DFT results

Formula & Symmetry & experiment & Method & Result \\
\hline
SrTeO4 & Pbcn & - & Boltzmann equation in r²SCAN & relative coherence contribution to the lattice thermal conductivity at 300 K (BTE, r2SCAN) 7.09 %; ratio of largest to smallest principal lattice thermal conductivity at 300 K from the phonon Boltzmann equation at the r²SCAN level 2.19; lowest directional κ$_{L}$ at 300 K (r2SCAN) 1.80 W/(m K); mean fractional phonon linewidth at T = 300 K from r²SCAN Boltzmann transport calculations 1.84 %; orientation-averaged phonon thermal conductivity at 300 K from r²SCAN Boltzmann transport calculations 3.00 W/(m K) \\
GaSiO$_{3}$ & P$\bar{3}$1m, #162 & - & Boltzmann equation in r²SCAN & relative coherence contribution to the lattice thermal conductivity at 300 K (BTE, r2SCAN) 1.02 %; ratio of largest to smallest principal lattice thermal conductivity at 300 K from the phonon Boltzmann equation at the r²SCAN level 1.66; minimum principal component of κ$_{ph}$(300 K) from the BTE at the r²SCAN level 30.01 W/(m K); mean fractional phonon linewidth at T = 300 K from r²SCAN Boltzmann transport calculations 0.72 %; r2SCAN direction-averaged lattice thermal conductivity κ$_{L}$ at 300 K 43.14 W/(m K) \\
FeAl$_{2}$S$_{4}$ & P$\bar{3}$m1, #164 & - & Boltzmann equation in r²SCAN+rVV10 & relative coherence contribution to the lattice thermal conductivity at 300 K (BTE, r2SCAN) 1.64 %; mean fractional phonon linewidth ⟨Γ/ω⟩ at T = 300 K from vdW-corrected r²SCAN 2.6 % \\
ZnAlSbTe & R3m, #160 & - & Boltzmann equation in r²SCAN & relative coherence contribution to the lattice thermal conductivity at 300 K (BTE, r2SCAN) 0.26 %; ratio of largest to smallest principal lattice thermal conductivity at 300 K from the phonon Boltzmann equation at the r²SCAN level 1.11; minimum principal component of κ$_{ph}$(300 K) from the BTE at the r²SCAN level 14.41 W/(m K); mean fractional phonon linewidth at T = 300 K from r²SCAN Boltzmann transport calculations 0.66 %; orientation-averaged phonon thermal conductivity at 300 K from r²SCAN Boltzmann transport calculations 15.49 W/(m K); direction-averaged κ$_{L}$ (r2SCAN, 300 K, 20 nm grains) 3.31 W/(m K) \\
Ba$_{2}$ZnN$_{2}$ & I4/mmm, #139 & - & Boltzmann equation in r²SCAN & relative coherence contribution to the lattice thermal conductivity at 300 K (BTE, r2SCAN) 6.48 %; ratio of largest to smallest principal lattice thermal conductivity at 300 K from the phonon Boltzmann equation at the r²SCAN level 1.23; minimum principal component of κ$_{ph}$(300 K) from the BTE at the r²SCAN level 2.65 W/(m K); mean relative phonon linewidth at 300 K (r2SCAN) 4.3 %; r2SCAN direction-averaged lattice thermal conductivity κ$_{L}$ at 300 K 2.86 W/(m K) \\
β-Si3N4 & P63/m & thermal conductivity = 30 W/(m K) (ceramic, hot-pressed, average of commercial grades) & Boltzmann equation in r²SCAN & relative coherence contribution to the lattice thermal conductivity at 300 K (BTE, r2SCAN) 0.09 %; ratio of largest to smallest principal lattice thermal conductivity at 300 K from the phonon Boltzmann equation at the r²SCAN level 2.35; minimum principal component of κ$_{ph}$(300 K) from the BTE at the r²SCAN level 133.54 W/(m K); mean fractional phonon linewidth at T = 300 K from r²SCAN Boltzmann transport calculations 0.18 %; orientation-averaged phonon thermal conductivity at 300 K from r²SCAN Boltzmann transport calculations 193.81 W/(m K); direction-averaged κ$_{L}$ (r2SCAN, 300 K, 20 nm grains) 24.27 W/(m K) \\
InGeTe$_{3}$ & P$\bar{3}$1m, #162 & - & Boltzmann equation in r²SCAN+rVV10 & relative coherence contribution to the lattice thermal conductivity at 300 K (BTE, r2SCAN) 5.97 %; lattice thermal conductivity along the least conductive direction at 300 K (dispersion-corrected r2SCAN) 0.77 W/(m K); mean fractional phonon linewidth ⟨Γ/ω⟩ at T = 300 K from vdW-corrected r²SCAN 2.7 % \\
La3InO6 & Cmc21 & - & Boltzmann equation in r²SCAN & relative coherence contribution to the lattice thermal conductivity at 300 K (BTE, r2SCAN) 12.00 %; ratio of largest to smallest principal lattice thermal conductivity at 300 K from the phonon Boltzmann equation at the r²SCAN level 1.47; minimum principal component of κ$_{ph}$(300 K) from the BTE at the r²SCAN level 2.64 W/(m K); mean fractional phonon linewidth at T = 300 K from r²SCAN Boltzmann transport calculations 2.70 %; r2SCAN direction-averaged lattice thermal conductivity κ$_{L}$ at 300 K 3.17 W/(m K) \\
TlAgO$_{2}$ & R$\bar{3}$m, #166 & - & Boltzmann equation in r²SCAN & relative coherence contribution to the lattice thermal conductivity at 300 K (BTE, r2SCAN) 2.02 %; mean fractional phonon linewidth at T = 300 K from r²SCAN Boltzmann transport calculations 3.80 % \\
SrZrP$_{2}$ & R$\bar{3}$m, #166 & - & Boltzmann equation in r²SCAN & relative coherence contribution to the lattice thermal conductivity at 300 K (BTE, r2SCAN) 1.00 %; mean fractional phonon linewidth at T = 300 K from r²SCAN Boltzmann transport calculations 0.93 % \\
CdGeO3 ilmenite & R-3 & - & Boltzmann equation in r²SCAN & relative coherence contribution to the lattice thermal conductivity at 300 K (BTE, r2SCAN) 3.00 %; ratio of largest to smallest principal lattice thermal conductivity at 300 K from the phonon Boltzmann equation at the r²SCAN level 1.31; minimum principal component of κ$_{ph}$(300 K) from the BTE at the r²SCAN level 7.35 W/(m K); mean fractional phonon linewidth at T = 300 K from r²SCAN Boltzmann transport calculations 1.80 %; r2SCAN direction-averaged lattice thermal conductivity κ$_{L}$ at 300 K 8.9 W/(m K) \\
CsAlF$_{4}$ & P$\bar{6}$2m, #189 & - & Boltzmann equation in r²SCAN & relative coherence contribution to the lattice thermal conductivity at 300 K (BTE, r2SCAN) 14.42 %; κ$_{ph}$ anisotropy (most conductive over least conductive direction) at T = 300 K in r2SCAN 7.05; lowest directional κ$_{L}$ at 300 K (r2SCAN) 0.60 W/(m K); mean relative phonon linewidth at 300 K (r2SCAN) 4.2 %; orientation-averaged phonon thermal conductivity at 300 K from r²SCAN Boltzmann transport calculations 1.80 W/(m K) \\
ZrMo2O8 & C2/m & - & Boltzmann equation in r²SCAN+rVV10 & relative coherence contribution to the lattice thermal conductivity at 300 K (BTE, r2SCAN) 20.05 %; ratio of largest to smallest principal lattice thermal conductivity at 300 K from the phonon Boltzmann equation at the r²SCAN level 1.88; minimum principal component of κ$_{ph}$(300 K) from the BTE at the r²SCAN level 1.51 W/(m K); mean fractional phonon linewidth at T = 300 K from r²SCAN Boltzmann transport calculations 4.91 %; average lattice thermal conductivity at 300 K (r2SCAN+rVV10) 2.15 W/(m K) \\
TiGeO$_{4}$ & Cmmm, #65 & - & Boltzmann equation in r²SCAN & relative coherence contribution to the lattice thermal conductivity at 300 K (BTE, r2SCAN) 2.54 %; ratio of largest to smallest principal lattice thermal conductivity at 300 K from the phonon Boltzmann equation at the r²SCAN level 2.14; lowest directional κ$_{L}$ at 300 K (r2SCAN) 12.87 W/(m K); mean fractional phonon linewidth at T = 300 K from r²SCAN Boltzmann transport calculations 2.34 %; orientation-averaged phonon thermal conductivity at 300 K from r²SCAN Boltzmann transport calculations 19.00 W/(m K) \\
CaMgGeO$_{4}$ & Pnma, #62 & - & Boltzmann equation in r²SCAN & relative coherence contribution to the lattice thermal conductivity at 300 K (BTE, r2SCAN) 5.52 %; ratio of largest to smallest principal lattice thermal conductivity at 300 K from the phonon Boltzmann equation at the r²SCAN level 1.56; minimum principal component of κ$_{ph}$(300 K) from the BTE at the r²SCAN level 5.09 W/(m K); mean fractional phonon linewidth at T = 300 K from r²SCAN Boltzmann transport calculations 1.64 %; orientation-averaged phonon thermal conductivity at 300 K from r²SCAN Boltzmann transport calculations 6.82 W/(m K); direction-averaged κ$_{L}$ (r2SCAN, 300 K, 20 nm grains) 2.74 W/(m K) \\
chalcopyrite LiGaTe$_{2}$ & - & - & Boltzmann equation in r²SCAN & relative coherence contribution to the lattice thermal conductivity at 300 K (BTE, r2SCAN) 1.29 %; ratio of largest to smallest principal lattice thermal conductivity at 300 K from the phonon Boltzmann equation at the r²SCAN level 1.41; minimum principal component of κ$_{ph}$(300 K) from the BTE at the r²SCAN level 5.77 W/(m K); mean fractional phonon linewidth at T = 300 K from r²SCAN Boltzmann transport calculations 1.06 %; r2SCAN direction-averaged lattice thermal conductivity κ$_{L}$ at 300 K 6.56 W/(m K) \\